Computed values

HSE06+D3(BJ) predicts that TiMo3S6Te2 (P3m1) (cell parameters taken from ZrMo3S6Te2) has a calculated band gap of 0.00 eV. HSE predicts that FeCo3Ni3 (P6_3/m) (under biaxial strain of -2.4% in the (0001) plane) has a calculated band gap of 0.00 eV. DFT-LDA gives C7H10N2O2 (P-1) (under an applied pressure of 2 GPa) a calculated band gap of 4.10 eV. PBEsol+DMFT predicts that MgV2O5 (Cmcm) has a calculated band gap of 1.31 eV.